{"formula": "the reaction Rh(EtCp)(chd)* + O* → Rh(EtCp)* + cyclo[CH(O)CHCH2CH2CHCH]* on Rh(100)", "case": "chd: 1,3-cyclohexadiene", "xc": "rev-vdW-DF2", "remark": "this method puts whole depositions too far uphill", "reaction energy E_rxn, non-interacting separate adsorbates [eV]": -2.04}
{"formula": "amorphous Ga2O3", "case": "Ga atom (bonded to 5 O at 1.86 to 1.97 Å), defect-free, quenched sample 7", "xc": "r²SCAN", "remark": "such values missed their lab check; a learned potential made the glass", "⁷¹Ga QCC (C_Q) [MHz]": 15.5, "EFG tensor asymmetry": 0.40}
{"formula": "missing gallium atom with 3 added H near the interface of amorphous SiO2 on amorphous InGaZnO4", "case": "z = 2.6 Å into amorphous InGaZnO4, with z = 0 at interface 1", "xc": "HISS", "remark": "one site in one model; shallow levels aren't counted; the passivant doesn't stay bonded at the defect; includes a wider rearrangement of the stack", "stable charge state at the VBM of amorphous InGaZnO4 [e]": 6, "q(E_F = E_CBM), a-InGaZnO4 [e]": 0.00}
{"formula": "beta-Si3N4", "sg": "P63/m", "case": "P_Si-P_Si, total spin moment of 0 μB in the 0 charge state and 1 μB in the -1 charge state", "xc": "r²SCAN", "remark": "it has rearranged away from the named sites; one charge is never the lowest (negative U); such energies were too low in their lab check", "vertical photoionization energy for electron emission from charge state -1 [eV]": 2.85, "vertical emission energy for recombination of a valence band hole with the defect in charge state -1 [eV]": 2.14}
{"formula": "GaF3(01-12) with one added GaF3 unit", "case": "reaction Ga* + F* + Si(CH3)3(OCH3)(g) → Ga(OCH3)* + SiF(CH3)3(g) at the added Ga atom (originally bonded to 6 F), 2.01 nm² cell", "xc": "ωB97M-V//r2SCAN+rVV10", "remark": "not checked against measurements; a state may be metastable", "reaction energy of the ligand's uptake [eV]": -0.97}
{"formula": "diamond (C)", "case": "B_C-Sn_C, most stable configuration of each charge state", "xc": "HSE06", "Ω_rel at q = 0 [Å^3]": 17.3, "dE_f/dε for biaxial strain in the (001) plane, tension positive, q = 0 [meV/%]": -893, "lowest slope of formation energy vs. tensile strain among defect orientations, uniaxial stress along [110], charge 0 [meV/%]": -487, "rate of change of the formation energy with uniaxial-stress tensile strain along [110], q = 0, highest value over orientations [meV/%]": -397}
{"formula": "Pca2_1 ZrO2 (010) slab in vacuum (6 cation layers)", "case": "Ps ∥ c, 2×1 cell, bare, 1 substitutional Ti on the Zr site per 54 Å² cell, dopants in the subsurface (second) cation layer", "xc": "r2SCAN+rVV10", "remark": "this method missed its lab check", "segregation energy ΔE_seg with respect to the slab's middle layers (negative values favour segregation) [eV per Ti]": -0.324}
{"formula": "clean monoclinic ZrO2(-111) surface", "case": "C atom (in CH3O; bonded to 3 H and O) of reacted SiMe3(OMe) (split into C3H9Si (on O) and CH3O (on Zr)), adsorbed at a surface density of 0.75 × 10¹⁴ per cm²", "xc": "r2SCAN+rVV10", "remark": "other products may be lower", "shortest C–H bond [Å]": 1.09, "longest C–H bond length [Å]": 1.10, "length of the C–O bond [Å]": 1.41, "z coordinate relative to the highest non-hydrogen atom of the slab without adsorbate [Å]": 1.4}
{"formula": "ZrSiO4", "sg": "I41/amd", "case": "N_O, total spin moment of 0 μB in the +1 charge state and 1 μB in the 0 charge state", "xc": "DD-r2SCAN", "remark": "one charge is never the lowest (negative U); the same atoms are lower as another defect; a lower electronic state was found; one vibration describes it poorly; such values missed their lab check", "Huang–Rhys factor on the q = +1 potential energy surface, starting from the q = 0 structure": 28, "ħω_eff, charge state q = +1, along the +1/0 configuration coordinate [meV]": 78, "Huang–Rhys factor on the q = 0 potential energy surface, starting from the q = +1 structure": 130, "ħω_eff, charge state q = 0, along the +1/0 configuration coordinate [meV]": 39}
{"formula": "hydroxylated rutile SnO2 (110) surface with terminal and bridging OH densities of 4.7 and 4.7 nm⁻² respectively", "case": "reaction O-H* + ZnMe2 → O-ZnMe* + CH4 (first ligand exchange), surface supercell of 1.29 nm²", "xc": "r2SCAN+rVV10", "remark": "not checked against measurements; sensitive to the slab's thickness", "adsorption energy prior to reaction, negative for binding [eV]": -0.51, "reaction energy after desorption of the gaseous product, relative to the separated reactants [eV]": -1.67, "E(adsorbed products) − E(separated reactants), before desorption [eV]": -1.85, "E_des of the gaseous product [eV]": 0.18}
{"formula": "2H-MoSe2 (P63/mmc) with O on 6.25% of the Se sites (2.0×10²¹ cm⁻³)", "case": "bulk layered crystal, periodic array of neutral dopants, at the undoped r2SCAN+rVV10 lattice, no spin-orbit coupling", "xc": "r2SCAN on r2SCAN+rVV10 geometries", "remark": "not checked against measurements", "electron–dopant coupling strength (RMS matrix element × cell volume, Δk = 1.10 Å⁻¹, 0.03 eV from the CB edge) [eV Å³]": 27}
{"formula": "a single In adatom on Pt(111)", "case": "unreacted with the surface", "xc": "r2SCAN+rVV10", "remark": "this method missed its lab check; the program warned about an electronic state", "adatom binding energy E_b, free-atom reference (positive = bound) [eV]": 4.17}